DFT results

* orthorhombic LaY2Rh (Pnma, no. 62): r2SCAN Rh-site V_zz 14.5 ×10²¹ V/m², rhodium electric field gradient (EFG) asymmetry parameter 0.40
* triclinic magnesium pyroborate (Mg2B2O5) (P-1, no. 2), germanium at the boron position, site 2i at 0.16 0.12 0.83: r2SCAN with HSE06 band edges (remark: further charges may be stable) classical hole capture barrier from the configuration coordinate diagram (initial charge 0) 0.40 eV
* rhombohedral ZnGeAsP (R3m, no. 160): r2SCAN rms displacement of P along c at 298 K 0.095 Å, P RMS displacement ⊥ c at 298 K 0.094 Å
* CaPtO3(010) on top of YOF(0001): r2SCAN+rVV10 with HSE06 band edges valence band step from the substrate to the film 4.21 eV, conduction band step from the substrate to the film 0.65 eV
* Sr6GaN5 (P63/mcm), holes: HSE06 + SOC peak thermoelectric power factor per relaxation time at 600 K 8.7 ×10¹⁰ W/(m K² s), peak thermoelectric power factor per relaxation time at 900 K 11 ×10¹⁰ W/(m K² s)
* triclinic K2Au(HF2)F4 (P-1, no. 2), gold-197 Mössbauer spectra: r2SCAN Au quadrupole splitting -2.42 mm/s, Au-site V_zz -22.6 ×10²¹ V/m², gold electric field gradient (EFG) asymmetry parameter 0.18
* Ir3Hf/a-SiO2: r2SCAN (remark: a learned potential made the glass) work of separation with slabs frozen at the interface geometry 1.540 J/m2
* monoclinic Zr(PO4)F (C2/c, no. 15), native zirconium interstitial: HSE06 (remark: further charges may be stable) trap depth E_c − E_t (+1/0) 0.61 eV
* tetragonal SrCu2O4 (I4_1/a, no. 88), holes in the valence band: HSE06 + SOC (remark: The holes are so heavy that they may hop rather than move in bands, which the calculation assumes) peak thermoelectric power factor per relaxation time at 300 K 25 ×10¹⁰ W/(m K² s), peak thermoelectric power factor per relaxation time at 600 K 27 ×10¹⁰ W/(m K² s), peak thermoelectric power factor per relaxation time at 900 K 26 ×10¹⁰ W/(m K² s)
* orthorhombic TiV5Fe6 (Cmmm, no. 65): r2SCAN + SOC MAE per unit volume 0.051 MJ/m³, magnetocrystalline energy 0.0044 meV per magnetic atom, anisotropy field B_a 0.39 T, magnetic hardness parameter √(K/(μ₀M_s²)) 0.77
* tetragonal NiRhPdPt (I-4m2, no. 119): r2SCAN + SOC MAE per unit volume 2.04 MJ/m³, magnetocrystalline energy 0.35 meV per magnetic atom, anisotropy field B_a 8.6 T, magnetic hardness parameter √(K/(μ₀M_s²)) 2.67, theoretical limit of the magnetic energy product (BH)_max 72 kJ/m³
* monoclinic Rb2CaHgBr6 (P2_1/c, no. 14): r2SCAN+rVV10 Hg-site V_zz 2.64 ×10²¹ V/m², mercury electric field gradient (EFG) asymmetry parameter 0.55, Hg quadrupolar coupling magnitude 24.7 MHz, Hg NQR frequency ν_NQR (highest line) 13.0 MHz